Computed values

According to HISS, the AlCo2Mo (110) surface [P4/mmm] (3.8 Å film) has a DOS near EF (about ±0.2 eV) of 0.533 states/eV per atom.
At the HSE12s level, the PtRu6Ta5 (001) surface [Immm] (12.7 Å film) shows a work function Φ of 4.7 eV.
According to r²SCAN, the Ca3RhSr (001) surface [P-1] (7.0 Å film) has a DOS near EF (about ±0.2 eV) of 0.705 states/eV per atom.
At the LDA level, Se substituting for Te (next to 1 Cu and 2 Pd) in PdCuTe4 [P2/m] (1 in 32) shows a DOS near EF (about ±0.4 eV) of 0.528 states/eV per atom.
According to PBEsol, the CoMo2W2 (010) surface [Cm] (7.8 Å film) has a DOS near EF (about ±0.2 eV) of 1.057 states/eV per atom, a degree of spin polarisation around EF of -6.77 % and a maximum site-projected spin moment of 1.244 Bohr magnetons.
According to MS-B86bl, Hf substituting for W (15-fold site) in W5Si3 [C2/c] (1 in 20) (remark: doubtful: it includes the strain energy of another functional's geometry) has an energy of substitution of -1.2 eV.
At the LDA level, a neutral S monovacancy (V_S) (site 2 of 3) in a sheet of Bi5S3SbTe6 (30-atom cell, from the pure elements) (remark: doubtful: it includes the strain energy of another functional's geometry) shows an E_f of 1.6 eV.
According to PBEsol, a neutral Nb monovacancy (V_Nb) in aluminum orthoniobate [F-43m] (24-atom cell) has a calculated maximum gap around the Fermi energy of 3.461 eV and a calculated energy gap between occupied and unoccupied states of 0.000 eV.
According to MACE-MPA-0+D3(BJ) (machine-learned potential), a substitutional As impurity at the Se site (As_Se) in H2ILiSe [Pmma] (1 in 8) has an energy of substitution of 1.4 eV.
According to MACE-MPA-0+D3(BJ) (machine-learned potential), Ba2GeO2S2 [P2_1/m] has a volume of 22 Å³ per atom.
According to PBEsol, ZrRuFeSn [F-43m] (remark: without LO-TO splitting) has a maximum zone-center phonon frequency (no LO-TO splitting) of 225 cm-1.
According to r²SCAN, BaGa2Ni2 [I4/mmm] has an a-axis length of 4.169 angstrom and a c-axis length of 11.19 angstrom.
According to PBEsol, the C2GeSnTi4 (11-20) surface [P-6m2] (6.2 Å film) has a work function Φ of 3.5 eV.
According to PBEsol, a neutral Cs vacancy (next to 2 Br, 3 Cl and 1 H) in Cs4HCl2Br [P2/m] (32-atom cell) has a total magnetic moment per cell of 1 Bohr magnetons and a maximum site-projected spin moment of 0.309 Bohr magnetons.
At the r²SCAN level, a neutral Ti vacancy in TiRhP [P31m] (27-atom cell) shows a mean outward NN displacement Δr around the defect of -0.007 angstrom and a maximum change in position of a host atom of 0.100 angstrom.
According to PBEsol, a substitutional Pb impurity at the Ga site (Pb_Ga) (site 1 of 2) in Ga6MgSc [P4/mmm] (1 in 24) has an energy of substitution of 0.7 eV.